Computed values

Al(iPr-amd)I2 adsorbed on Al/Cu-terminated η2-CuAl(001) (axes b < c < a), iPr-amd: N,N'-diisopropylacetamidinate by rev-vdW-DF2 (remark: this method missed its lab check; some starts fell apart, so it may be short-lived) => adsorption energy (negative values indicate binding) -1.99 eV, formation energy E_f with respect to solid aluminum and gaseous CH4, NH3, HI and H2 1.26 eV
Ru(Me-amd)2(CO)2 adsorbed on Ru(10-15) precovered with 23.6 B per nm², 1.69 nm² cell, Me-amd: N,N'-dimethylacetamidinate by optB88-vdW//rev-vdW-DF2 (remark: the same calculation in rev-vdW-DF2 missed its lab check on clean surfaces; the search may have missed a lower arrangement of the layer) => adsorption energy (negative values indicate binding) -3.72 eV
B2H6 adsorbed on fluorinated rutile SnO2(110) with 4.7 terminal and 4.7 bridging F per nm², non-dissociative adsorption, θ = 0.78 nm⁻² by ωB97M-V//r²SCAN+rVV10 (remark: not checked against measurements; depends on the slab's thickness; at best metastable, as a reacted form is lower in r2SCAN+rVV10) => E_ads (negative for stable adsorption) -0.30 eV
Al(N(CH3)2)3 adsorbed on Al-terminated RuAl(100) precovered with 1.9 dmbd per nm², 1.61 nm² cell, dmbd: 2,3-dimethylbutadiene by r²SCAN+rVV10//rev-vdW-DF2 (remark: the same calculation in rev-vdW-DF2 missed its lab check on clean surfaces) => adsorption energy (negative values indicate binding) -0.76 eV
adsorbed AlCl3 on Al3Sc(111) (mixed Al/Sc termination, Br precoverage 7.7 nm⁻²), cell cross-section 1.16 nm^2 by RPBE//rev-vdW-DF2 (remark: the same calculation in rev-vdW-DF2 missed its lab check on clean surfaces) => adsorption energy (negative values indicate binding) 0.07 eV
PH3 on GaN(0001) where there are three F to every four outermost Ga atoms, non-dissociative adsorption, θ = 0.95 nm⁻² by r²SCAN+rVV10 (remark: not checked against measurements; the slab has an unscreened polarization field; a bond of the surface opens) => E_ads (negative for stable adsorption) -1.79 eV
EtSH adsorbed on bare Ge(111), with adatoms and rest atoms (2×2), non-dissociative adsorption, θ = 0.60 nm⁻² by rev-vdW-DF2//r²SCAN+rVV10 (remark: the same calculation in r2SCAN+rVV10 missed its lab check; a bond of the surface opens) => E_ads (negative for stable adsorption) -0.49 eV
adsorbed CH3CH2OH on Ir(111) with preadsorbed Cl at 7.8 atoms/nm², cell cross-section 1.03 nm^2 by optB88-vdW//rev-vdW-DF2 (remark: the same calculation in rev-vdW-DF2 missed its lab check on clean surfaces; the layer rearranges into a higher form than its reference, and a lower one may exist; the search may have missed a lower arrangement of the layer) => adsorption energy (negative values indicate binding) -0.81 eV, change in adsorption energy relative to the clean surface (positive = weaker binding) 0.02 eV
clean GaAs(110) with adsorbed Si2H6, non-dissociative adsorption, θ = 0.74 nm⁻² by HSE06-D3//r²SCAN+rVV10 (remark: the same calculation in r2SCAN+rVV10 missed its lab check) => E_ads (negative for stable adsorption) -0.84 eV
Al(CH3)3/Al-terminated Al3Ti(110) with an F precoverage of 15.0 nm⁻², cell cross-section 1.4 nm^2 by r²SCAN+rVV10//rev-vdW-DF2 (remark: the same calculation in rev-vdW-DF2 missed its lab check on clean surfaces; the surface itself rearranges; the layer has a lower arrangement that the search missed; may include a further rebuilding of the surface) => adsorption energy (negative values indicate binding) -0.92 eV
SiHCl3 at the clean hexagonal La2O3(0001) surface, non-dissociative adsorption, θ = 0.83 nm⁻² by HSE06-D3//r²SCAN+rVV10 (remark: not checked against measurements; at best metastable, as a reacted form is lower in r2SCAN+rVV10) => E_ads (negative for stable adsorption) -1.95 eV
Co(EtCp)2 adsorbed on Si-terminated CoSi2(111) precovered with 5.4 Cl per nm², cell cross-section 1.49 nm^2 by r²SCAN+rVV10//rev-vdW-DF2 (remark: the same calculation in rev-vdW-DF2 missed its lab check on clean surfaces; includes a transfer of charge that depends on the cell, and is probably overstated) => adsorption energy (negative values indicate binding) -2.24 eV, change in adsorption energy relative to the clean surface (positive = weaker binding) -0.28 eV
hexafluoroacetylacetone (enol) adsorbed on bare β-Si3N4(0001), non-dissociative adsorption, θ = 0.67 nm⁻² by RPBE-D3//r²SCAN+rVV10 (remark: not checked against measurements; the surface is metastable, as it has a lower form; at best metastable, as a reacted form is lower in r2SCAN+rVV10) => E_ads (negative for stable adsorption) -4.59 eV
atomic Cl adsorbed on Al/Cu-terminated θ-CuAl2(101) by rev-vdW-DF2 (remark: this method missed its lab check) => adsorption energy (negative values indicate binding) -3.82 eV, E_f (vs. HCl(g), H2(g)) -1.55 eV
SiH3CH3 on the Si-precovered (14.5 atoms nm⁻²), Si-terminated tetragonal WSi2(112) surface, cell cross-section 1.24 nm^2 by RPBE//rev-vdW-DF2 (remark: the same calculation in rev-vdW-DF2 missed its lab check on clean surfaces; the surface itself rearranges; the layer rearranges into a lower form than its reference; an adsorbed state may be short-lived; the search may have missed a lower arrangement of the layer) => adsorption energy (negative values indicate binding) -0.04 eV, change in adsorption energy relative to the clean surface (positive = weaker binding) -0.18 eV
Cl2 adsorbed on bare bixbyite Y2O3(111), coverage 0.52 per nm², intact by RPBE-D3//r²SCAN+rVV10 (remark: not checked against measurements; at best metastable, as a reacted form is lower in r2SCAN+rVV10) => E_ads (negative for stable adsorption) -0.87 eV
RhCl(CO)2 adsorbed on Si-terminated MnP-type RhSi(011) (axes b < a < c) precovered with 7.6 CH3 per nm², cell cross-section 1.58 nm^2 by rev-vdW-DF2 (remark: this method missed its lab check on clean surfaces; the surface itself rearranges; the layer rearranges into a higher form than its reference, and a lower one may exist; the search may have missed a lower arrangement of the layer) => adsorption energy (negative values indicate binding) -1.93 eV
AlF/NiAl(100) (Al-terminated) by RPBE//rev-vdW-DF2 (remark: the same calculation in rev-vdW-DF2 missed its lab check) => adsorption energy (negative values indicate binding) -2.34 eV, E_form (ref. Al(s), HF(g), H2(g)) -2.28 eV
CH3CH(CH3)OH adsorbed on Rh(111) precovered with 6.0 Cl per nm², 1.01 nm² cell by optB88-vdW//rev-vdW-DF2 (remark: the same calculation in rev-vdW-DF2 missed its lab check on clean surfaces) => adsorption energy (negative values indicate binding) -1.01 eV, change in adsorption energy relative to the clean surface (positive = weaker binding) -0.12 eV
MoO2F2 adsorbed on Mo(110) precovered with 3.6 C2H5 per nm², 1.12 nm² cell by RPBE//rev-vdW-DF2 (remark: the same calculation in rev-vdW-DF2 missed its lab check on clean surfaces) => adsorption energy (negative values indicate binding) -2.04 eV
SiH3CH3 on Ti-covered, Si-terminated TiSi2(111) (C54 phase, Ti coverage 17.6 nm⁻²), cell cross-section 1.36 nm^2 by rev-vdW-DF2 (remark: this method missed its lab check on clean surfaces; the program warned about an electronic state; an adsorbed state may be short-lived; it may split as it lands) => adsorption energy (negative values indicate binding) -2.21 eV
SiH4/Si-terminated TaSi2(10-12) with an Br precoverage of 7.9 nm⁻², cell cross-section 1.53 nm^2 by RPBE//rev-vdW-DF2 (remark: the same calculation in rev-vdW-DF2 missed its lab check on clean surfaces; the surface itself rearranges; it may split as it lands; the layer has a lower arrangement that the search missed; may include a further rebuilding of the surface) => adsorption energy (negative values indicate binding) 0.11 eV
H2 adsorbed on the Si-terminated Mo3Si(110) surface precovered with 8.9 Si atoms/nm², cell cross-section 1.35 nm^2 by RPBE//rev-vdW-DF2 (remark: the same calculation in rev-vdW-DF2 missed its lab check on clean surfaces) => adsorption energy (negative values indicate binding) 0.02 eV
pyridine adsorbed on bare amorphous HfO2, non-dissociative adsorption, θ = 0.84 nm⁻² by rev-vdW-DF2//r²SCAN+rVV10 (remark: not checked against measurements; one small patch, and a learned potential made the glass) => E_ads (negative for stable adsorption) -1.71 eV
SiHCl3 on Si-terminated PtSi(011) (cell axes b < a < c) pre-covered with 5.1 F/nm², cell cross-section 1.58 nm^2 by rev-vdW-DF2 (remark: this method missed its lab check on clean surfaces) => adsorption energy (negative values indicate binding) -0.34 eV, change in adsorption energy relative to the clean surface (positive = weaker binding) 0.03 eV
InMe3 adsorbed on hydroxylated α-Al2O3(0001), with 5.1 terminal OH and 5.1 bridging OH per nm², non-dissociative adsorption, θ = 0.73 nm⁻² by ωB97M-V//r²SCAN+rVV10 (remark: not checked against measurements; partly dissociated, with a bond stretched by over 18%; a bond of the surface opens) => E_ads (negative for stable adsorption) -0.98 eV
IrCl(CO)3 on Al/Ir-terminated IrAl(110) with 3.9 preadsorbed Al atoms/nm², cell cross-section 1.02 nm^2 by rev-vdW-DF2 (remark: this method missed its lab check on clean surfaces; an adsorbed state may be short-lived; it may split as it lands) => adsorption energy (negative values indicate binding) -2.91 eV
CO adsorbed on the Si-terminated NbSi2(10-12) surface precovered with 13.7 Si atoms/nm², cell cross-section 1.53 nm^2 by r²SCAN+rVV10//rev-vdW-DF2 (remark: the same calculation in rev-vdW-DF2 missed its lab check on clean surfaces; the surface itself rearranges; the layer has a lower arrangement that the search missed) => adsorption energy (negative values indicate binding) -1.42 eV, change in adsorption energy relative to the clean surface (positive = weaker binding) 0.04 eV
EtSH adsorbed on bare Ni(100), coverage 1.04 per nm², intact by r²SCAN+rVV10 (remark: this method missed its lab check; at best metastable, as a reacted form is lower in r2SCAN+rVV10) => E_ads (negative for stable adsorption) -1.87 eV
W(NtBu)2(NMe2)2 adsorbed on Si0.5Ge0.5(100), with OH on each dimer's Si and H on its Ge, on alternate sides of the row, non-dissociative adsorption, θ = 0.41 nm⁻² by rev-vdW-DF2//r²SCAN+rVV10 (remark: not checked against measurements; one random arrangement of the alloy) => E_ads (negative for stable adsorption) -0.85 eV
clean In0.5Ga0.5As(110) with adsorbed GeH4, non-dissociative adsorption, θ = 0.69 nm⁻² by rev-vdW-DF2//r²SCAN+rVV10 (remark: the same calculation in r2SCAN+rVV10 missed its lab check; the alloy is an ordered stand-in) => E_ads (negative for stable adsorption) -0.28 eV
Al(CH3CH(CH2)CH3)Cl2 adsorbed on Al-terminated D0₂₃-ZrAl3(110) by r²SCAN+rVV10//rev-vdW-DF2 (remark: the same calculation in rev-vdW-DF2 missed its lab check) => adsorption energy (negative values indicate binding) -2.19 eV, E_f (vs. Al(s), CH4(g), HCl(g), H2(g)) -1.55 eV